DFT results

hydroxylated monoclinic ZrO2(-111), with 4.5 bridging OH per nm², etch step *Zr + *OH + HCl(g) + H2O(g) → *Zr-Cl + H2O(g) + H2O(g) (HCl turning OH into H2O, with H2O as the proton's relay), 1.33 nm² cell by r2SCAN+rVV10 (remark: not checked against measurements; a better way to the gas may need less; no saddle was found) → overall energy barrier, desorption included (largest energy rise from any state to any later state) 2.42 eV
inward diffusion of B at the ferromagnetic Co(0001) surface, 2.1 B/nm², most stable site at depth ≤ 2.15 Å → most stable site at 2.15–4.3 Å depth by RPBE on rescaled rev-vdW-DF2 geometries (remark: not checked against measurements; a lower route may have been missed) → overall energy barrier without zero-point correction 1.73 eV
inward diffusion of H at the Al-terminated γ-TiAl(110) surface, indices of the four-atom cell, 1.5 H atoms/nm², from its most stable site on the surface to that up to 2.15 Å deep by BEEF-vdW on rescaled rev-vdW-DF2 geometries (remark: not checked against measurements) → overall energy barrier without zero-point correction 1.00 eV
non-crystalline InGaZnO4 with 6.9 surface OH per nm², reaction O-H* + O-AlCl2* → (O)2AlCl* + HCl (later ligand exchange; following O-H* + AlCl3 → O-AlCl2* + HCl; the grafted Al is bonded to one O and one OH of the surface), 1.16 nm² surface cell by RPBE//r2SCAN+rVV10 (remark: r2SCAN+rVV10 missed its lab check on barriers; may be largely strain; one patch of a glass that a learned potential made; other bonds change too; the products lie above the transition state; the saddle covers only part of the step) → overall activation energy, largest rise from any state to a later one, with desorption included 1.27 eV
fluorinated beta-Ga2O3(010), 11.6 F/nm², ligand transfer F* + NbCl5 → Cl* + NbFCl4, which hands Cl to a top Ga atom (originally bonded to 3 F and 2 O), 1.37 nm² surface cell by RPBE//r2SCAN+rVV10 (remark: r2SCAN+rVV10 missed its lab check on barriers; a higher saddle may lie on the way; a lower path may exist; the ligand ends on another atom; the surface is metastable, as it has a lower form) → overall energy barrier, desorption included (largest energy rise from any state to any later state) 0.58 eV
Cl-covered Si(001)-2×1, reaction P(SiH3)3(g) + Cl* → P(SiH3)2* + SiH3Cl(g) (exchange with a surface group; the two bonds swap partners) at a surface Ge atom next to Si, 2.36 nm² surface cell by rev-vdW-DF2//r2SCAN+rVV10 (remark: not checked against measurements; includes a rearrangement after desorption) → overall activation energy, largest rise from any state to a later one, with desorption included 0.93 eV
Si(100) 2×1 with both atoms of every dimer bearing one F, etch step (*Ge)SiF3 + F(g) → *Ge• + SiF4(g) (F• breaking the last Si-Ge back bond, from the Si side; once the site has reacted with 2 F2; Ge in place of two of the site's Si neighbours), 1.18 nm² surface cell by RPBE//r2SCAN+rVV10 (remark: r2SCAN+rVV10 missed its lab check on barriers; no saddle was found; other bonds change too; semilocal DFT tends to lower or remove radicals' barriers) → overall energy barrier, desorption included (largest energy rise from any state to any later state) 0.00 eV
subsurface O migration toward the (110) surface of Cu, O coverage 1.8 nm⁻², lowest-energy subsurface site (depth ≤ 2.15 Å) → lowest-energy adsorption site by r2SCAN+rVV10 on rescaled rev-vdW-DF2 geometries → overall energy barrier without zero-point correction 0.47 eV